crystal & symmetry & system & theory & remark & result \\
\hline
NaLiTa₂O₆ & R3, rhombohedral & - & PBE & - & calculated Eg 3.55 eV \\
CaBeZnGe₂(100) & P4/nmm, tetragonal & 8.1 Å thin film & PBE & doubtful: it includes the strain energy of another functional's geometry & surface energy σ 0.75 J m⁻² \\
NbWSe₃Te & P3m1, trigonal & - & rev-vdW-DF2 & - & unit-cell edge length a 3.435 Å; lattice parameter c 13.11 Å \\
TaZrCN & P4/mmm, tetragonal & Se_{N}, 1 out of 8 & vdW-DF-cx & - & DOS near EF (about ±0.4 eV) 0.321 states/eV per atom \\
Y₃Au₂ & P4/mbm, tetragonal & Va_{Y}× (14-fold site), 30-atom supercell, Au-rich conditions & MACE-MPA-0 (machine-learned potential) & - & ΔEf 0.13 eV \\
scheelite-type YVO4 & I41/a & (001) surface, 11.1 Å film & PBE & - & VBM depth below vacuum 7.21 eV \\
Pb₃ZrSn₂O₉ & Amm2, orthorhombic & - & LAK & doubtful: it includes the strain energy of another functional's geometry & formation energy from the elements -2.13 eV per atom \\
cubic Laves phase TiCo₂ & - & - & LDA & - & DOS near EF (about ±0.4 eV) 1.339 states/eV per atom \\
SnSSe & P3m1, trigonal & sheet, 1 monolayer & PBE0@PBE & doubtful & E_vac − E_CBM 4.86 eV \\
Al₃P₂As(100) & Pmn2₁, orthorhombic & 7.9 Å thin film & r2SCAN+D3(BJ) & - & VBM depth below vacuum 5.92 eV \\
SnSi₅Ge₆ & Pmm2, orthorhombic & P_{Ge} (site 4 of 4), 1 out of 12 & PBEsol & doubtful & substitution energy 0.11 eV \\
ordered AlP₀.₆As₀.₄ & Cm, monoclinic & Va_{As}× (site 2 of 2), supercell of 30 atoms & r2SCAN & doubtful & net spin magnetisation per cell 0.333 μ_B; maximum local spin moment 0.035 μ_B \\